{"formula": "Na6GeI8", "sg": "Fm-3m", "xc": "r²SCAN+rVV10", "number of electrons in occupied 4s states per Ge atom": 2.0, "Ge 4s-band center vs. VBM (occupied states) [eV]": -6.22, "number of electrons in occupied 4p states per Ge atom": 1.8, "number of electrons in occupied 5p states per I atom": 5.6, "I 5p-band center vs. VBM (occupied states) [eV]": -1.54}
{"formula": "C8H10N4NiO6S2", "sg": "P-1", "xc": "r²SCAN+rVV10", "conduction-band effective mass [m0]": 18.00}
{"formula": "Ni2ZrSi", "sg": "Cmcm", "xc": "r²SCAN", "E_f [eV per atom]": -0.74}
{"formula": "KCaTaS4", "sg": "P2_1/m", "xc": "r²SCAN+rVV10", "average volume per atom [Å³ per atom]": 26.8}